DFT results

LiCuS (P63/mmc), (11-20) surface plane, 5.8 Å thick film
functional: r2SCAN+D3(BJ)
surface energy: 0.94 J/m²

MgF2 (Pa-3), (001) surface, 7.5 Å film
functional: GGA-PBE
surface energy: 0.73 J/m²

PbCdSeTe (R3m), (11-20) surface plane, 4.3 Å thick film
functional: GGA-PBE
remark: doubtful: it includes the strain energy of another functional's geometry
surface energy: 0.09 J/m²

RuSeTe (Pmn21), (100) surface plane, 3.9 Å thick film
functional: LDA
remark: doubtful: it includes the strain energy of another functional's geometry
surface energy: 1.19 J/m²

HgCdSe2 (P3m1), (11-20) surface, 4.4 Å film
functional: RPBE
remark: doubtful: it includes the strain energy of another functional's geometry
surface energy: 0.06 J/m²

CoAgSi4 (R-3m), (11-20) surface plane, 7.6 Å thick film
functional: GGA-PBEsol
surface energy: 1.18 J/m²

SnGeSb2Te5 (Cm), (010) surface plane, 9.3 Å thick film
functional: GGA-PBEsol
remark: doubtful: it includes the strain energy of another functional's geometry
surface energy: 0.31 J/m²

AlCu (P-6m2), (11-20) surface plane, 4.1 Å thick film
functional: vdW-DF-cx
remark: doubtful: it includes the strain energy of another functional's geometry
surface energy: 1.71 J/m²

Pt2Mo-type VNi2 (Immm), (110) surface plane, 10.2 Å thick film
functional: PET-OMat-S (machine-learned potential)
surface energy: 2.33 J/m²

MgGeN2 (P3m1), (11-20) surface plane, 8.1 Å thick film
functional: GGA-PBE
surface energy: 1.06 J/m²

cubic ScN, (001) surface plane, 6.7 Å thick film
functional: GGA-PBEsol
surface energy: 1.36 J/m²

chalcopyrite LiInTe2, (110) surface plane, 9.2 Å thick film
functional: GGA-PBE
surface energy: 0.28 J/m²

MgAl2 (Cmcm), (100) surface plane, 8.3 Å thick film
functional: GGA-PBEsol
remark: doubtful: it includes the strain energy of another functional's geometry
surface energy: 0.96 J/m²

ordered Mg0.5Zn0.5O (R3m), (11-20) surface plane, 9.8 Å thick film
functional: PBE+D3
remark: doubtful: it includes the strain energy of another functional's geometry
surface energy: 1.38 J/m²

GaAl2As2P (P3m1), (11-20) surface plane, 4.0 Å thick film
functional: r²SCAN
surface energy: 0.68 J/m²

YSc2N3 (I4/mmm), (110) surface plane, 6.9 Å thick film
functional: r²SCAN
surface energy: 1.13 J/m²